Computed values

SevenNet-0 (machine-learned potential) run on 1T-FeCl2 in P-3m1 (remark: doubtful: it includes the strain energy of another functional's geometry) finished: formation energy = -0.8 eV atom⁻¹ [expt.: FeCl2 (R-3m): formation enthalpy -82.1 kcal/mol, or -1.19 eV/atom (298 K)]
PET-OMat-S (machine-learned potential) run on MoWSb2 in P-3m1 finished: formation energy = 0.5 eV atom⁻¹
DFT (LDA) run on rhombohedral Lu1 O3 Sc1 in R-3c finished: formation energy = -3.6 eV atom⁻¹
MACE-MPA-0 (machine-learned potential) run on orthorhombic ordered Ga2S1.5Te1.5 in Immm (remark: doubtful: it relaxed to a cell whose proportions differ from the given one's by over 8%) finished: formation energy = -0.2 eV atom⁻¹
DFT-PBEsol run on rhombohedral Bi2 O6 Pb1 Sn1 in R32 finished: formation energy = -1.1 eV atom⁻¹
DFT-PBE run on monoclinic Hf1 Nb1 O4 in Pc finished: formation energy = -3.0 eV atom⁻¹
revPBE run on Pb2SSe in C2/m finished: formation energy = -0.6 eV atom⁻¹
DFT-PBE run on CoNiCu2 in P4mm finished: formation energy = 0.1 eV atom⁻¹
SevenNet-0+D3(BJ) (machine-learned potential) run on hexagonal ordered BiGa0.5In0.5O3 in P-6m2 finished: formation energy = -1.5 eV atom⁻¹
DFT-PBE run on beta1-NiZn in P4/mmm finished: formation energy = -0.3 eV atom⁻¹
rSCAN run on rhombohedral B2 Ta1 Ti1 in R-3m (remark: doubtful: it includes the strain energy of another functional's geometry) finished: formation energy = -0.6 eV atom⁻¹
PET-MAD-S 1.6 (machine-learned potential) run on orthorhombic Ge1 In1 Sc1 Te4 in Cmme finished: formation energy = -0.6 eV atom⁻¹
DFT (LDA) run on orthorhombic Si1 W1 in Cmmm finished: formation energy = 0.1 eV atom⁻¹
DFT-r2SCAN run on orthorhombic O6 Ti2 Zr1 in Immm finished: formation energy = -3.3 eV atom⁻¹
MACE-MPA-0 (machine-learned potential) run on In3GaS4 in Cmmm finished: formation energy = -0.4 eV atom⁻¹
PET-OMat-S (machine-learned potential) run on PbCdS2 in I4/mcm finished: formation energy = -0.4 eV atom⁻¹